Simulation summary

We ran the study of adsorption in HSE06+D4 (starting from r²SCAN's structures) on a (010)-oriented surface of orthorhombic Mo5InB5 in Cmmm and found that its ΔE_O* (HSE06+D4) is 1.07 eV. We ran the study of adsorption in HSE06+D4 (starting from r²SCAN's structures) on a (001)-oriented surface of tetragonal ScSiSb in P4/nmm and found that its ΔE_O* (HSE06+D4) is -1.16 eV. When a (010)-oriented surface of orthorhombic ordered CdSn0.5Ge0.5N2 in Pmn2_1 is calculated with the study of adsorption in HSE06+D4 (starting from r²SCAN+rVV10's structures), the ΔE_O* (HSE06+D4) is 2.27 eV, the ΔE_S* (HSE06+D4) is -0.35 eV and the HSE06+D4 adsorption energy difference (O minus S) is 2.62 eV. When a (0001)-oriented surface of trigonal KNb12C8Se8 in P3m1 is calculated with the study of adsorption in HSE06+D4 (starting from r²SCAN's structures) (remark: on one of two sides that nearly tie), the ΔE_O* (HSE06+D4) is 2.46 eV. We ran the study of adsorption in HSE06+D4 (starting from r²SCAN's structures) on the (001) surface of La2Pb5Sn3 in P4/mmm and found that its ΔE_O* (HSE06+D4) is 0.81 eV. When the (110) surface of BaPtSe2 in Cmcm is calculated with the study of adsorption in HSE06+D4 (starting from r²SCAN+rVV10's structures), the ΔE_O* (HSE06+D4) is 1.19 eV, the ΔE_S* (HSE06+D4) is -0.08 eV and the HSE06+D4 adsorption energy difference (O minus S) is 1.28 eV. We ran the study of adsorption in HSE06+D4 (starting from r²SCAN's structures) on the (01-12) surface of Sc5Ti3N8 in R-3m (remark: on one of two sides that nearly tie) and found that its ΔE_O* (HSE06+D4) is 0.12 eV. When the (100) surface of MgTi3N4 in Pm-3m is calculated with the study of adsorption in HSE06+D4 (starting from r²SCAN's structures) (remark: on one of two sides that nearly tie), the ΔE_O* (HSE06+D4) is -0.05 eV. When a (10-2)-oriented surface of monoclinic Ba3ZnSi2 in P2_1/c is calculated with the study of adsorption in HSE06+D4 (starting from r²SCAN's structures), the ΔE_O* (HSE06+D4) is -1.55 eV, the ΔE_S* (HSE06+D4) is -2.55 eV and the HSE06+D4 adsorption energy difference (O minus S) is 1.00 eV. We ran the study of adsorption in HSE06+D4 (starting from r²SCAN's structures) on a (001)-oriented surface of monoclinic V16Cd8C11 in P2/m and found that its ΔE_O* (HSE06+D4) is 1.63 eV. We ran the study of adsorption in HSE06+D4 (starting from r²SCAN's structures) on the (001) surface of Cu6AgAu5 in C2/m and found that its ΔE_O* (HSE06+D4) is 1.91 eV, its energy of adsorption of OH from the D4-corrected HSE06 hybrid functional is 0.58 eV and its difference in adsorption energies (O minus OH) at the HSE06-D4 level is 1.33 eV. When a (001)-oriented surface of tetragonal Mo6TlB6 in P-4m2 is calculated with the study of adsorption in HSE06+D4 (starting from r²SCAN's structures), the ΔE_O* (HSE06+D4) is 0.58 eV. When a (102)-oriented surface of tetragonal ordered Cd0.75Zn0.25Te in I-42m is calculated with the study of adsorption in HSE06+D4 (starting from r²SCAN+rVV10's structures), the ΔE_O* (HSE06+D4) is 2.01 eV, the ΔE_S* (HSE06+D4) is 0.57 eV and the HSE06+D4 adsorption energy difference (O minus S) is 1.44 eV. We ran the study of adsorption in HSE06+D4 (starting from r²SCAN's structures) on a (0001)-oriented surface of hexagonal YHfPd6 in P6_3/mmc and found that its ΔE_O* (HSE06+D4) is -0.22 eV. When a (10-14)-oriented surface of beta-MoB2 in R-3m is calculated with the study of adsorption in HSE06+D4 (starting from r²SCAN's structures), the ΔE_O* (HSE06+D4) is -0.94 eV. We ran the study of adsorption in HSE06+D4 (starting from r²SCAN's structures) on a (102)-oriented surface of tetragonal ZnGa2SiAs4 in I-42m and found that its ΔE_O* (HSE06+D4) is 0.39 eV, its ΔE_S* (HSE06+D4) is -0.25 eV and its HSE06+D4 adsorption energy difference (O minus S) is 0.64 eV. We ran the study of adsorption in HSE06+D4 (starting from r²SCAN+rVV10's structures) on the (120) surface of Cd4ZnTe5 in I-4 and found that its ΔE_O* (HSE06+D4) is 1.98 eV, its ΔE_S* (HSE06+D4) is 0.54 eV and its HSE06+D4 adsorption energy difference (O minus S) is 1.44 eV. We ran the study of adsorption in HSE06+D4 (starting from r²SCAN's structures) on the (102) surface of Ge3Si in I-42d and found that its ΔE_O* (HSE06+D4) is -0.24 eV. When a (010)-oriented surface of monoclinic La4Pt9Ga24 in C2/m is calculated with the study of adsorption in HSE06+D4 (starting from r²SCAN's structures), the ΔE_O* (HSE06+D4) is -1.03 eV. We ran the study of adsorption in HSE06+D4 (starting from r²SCAN's structures) on the (010) surface of Sc2Se3 in Fddd and found that its ΔE_O* (HSE06+D4) is 1.02 eV, its ΔE_S* (HSE06+D4) is -0.22 eV and its HSE06+D4 adsorption energy difference (O minus S) is 1.25 eV. When a (10-14)-oriented surface of rhombohedral Sc2GeSe in R-3m is calculated with the study of adsorption in HSE06+D4 (starting from r²SCAN's structures), the ΔE_O* (HSE06+D4) is -0.81 eV. We ran the study of adsorption in HSE06+D4 (starting from r²SCAN's structures) on a (0001)-oriented surface of rhombohedral Ti3Au2C2 in R-3m and found that its ΔE_O* (HSE06+D4) is 2.89 eV. When a (001)-oriented surface of orthorhombic Y2PbSnGe2 in Pmmn is calculated with the study of adsorption in HSE06+D4 (starting from r²SCAN's structures), the ΔE_O* (HSE06+D4) is 0.55 eV. When a (100)-oriented surface of monoclinic Ba3GaN3 in P2_1/c is calculated with the study of adsorption in HSE06+D4 (starting from r²SCAN+rVV10's structures), the ΔE_O* (HSE06+D4) is 0.31 eV, the ΔE_S* (HSE06+D4) is -2.33 eV and the HSE06+D4 adsorption energy difference (O minus S) is 2.65 eV. We ran the study of adsorption in HSE06+D4 (starting from r²SCAN's structures) on a (001)-oriented surface of tetragonal NiPd2Ag2Al2 in I4/mmm and found that its ΔE_O* (HSE06+D4) is 2.46 eV. When a (10-1)-oriented surface of monoclinic Ca2SbN3 in C2/m is calculated with the study of adsorption in HSE06+D4 (starting from r²SCAN+rVV10's structures), the ΔE_O* (HSE06+D4) is 0.69 eV, the ΔE_S* (HSE06+D4) is -1.21 eV and the HSE06+D4 adsorption energy difference (O minus S) is 1.90 eV. We ran the study of adsorption in HSE06+D4 (starting from r²SCAN's structures) on the (001) surface of Y2Ge2O7 in P41212 (slab: large) and found that its ΔE_O* (HSE06+D4) is 3.60 eV, its energy of adsorption of H2O from the D4-corrected HSE06 hybrid functional is -1.37 eV and its difference in adsorption energies (O minus H2O) at the HSE06-D4 level is 4.96 eV. When a (110)-oriented surface of chalcopyrite CdSiSb2 is calculated with the study of adsorption in HSE06+D4 (starting from r²SCAN's structures), the ΔE_O* (HSE06+D4) is -0.31 eV, the ΔE_S* (HSE06+D4) is -0.60 eV and the HSE06+D4 adsorption energy difference (O minus S) is 0.29 eV. We ran the study of adsorption in HSE06+D4 (starting from r²SCAN+rVV10's structures) on the (100) surface of Ag2ZnSnS4 in I-4 (slab: large) and found that its ΔE_O* (HSE06+D4) is 1.83 eV, its ΔE_S* (HSE06+D4) is -0.10 eV and its HSE06+D4 adsorption energy difference (O minus S) is 1.93 eV. When the (001) surface of Sr3AlN3 in C2/m is calculated with the study of adsorption in HSE06+D4 (starting from r²SCAN+rVV10's structures), the ΔE_O* (HSE06+D4) is 0.40 eV. When the (0001) surface of V2Cd2C in P-3m1 is calculated with the study of adsorption in HSE06+D4 (starting from r²SCAN's structures), the ΔE_O* (HSE06+D4) is 1.78 eV. When a (102)-oriented surface of tetragonal AgZn2GaS4 in I-42m is calculated with the study of adsorption in HSE06+D4 (starting from r²SCAN's structures), the ΔE_O* (HSE06+D4) is 2.24 eV, the ΔE_S* (HSE06+D4) is 0.59 eV and the HSE06+D4 adsorption energy difference (O minus S) is 1.64 eV.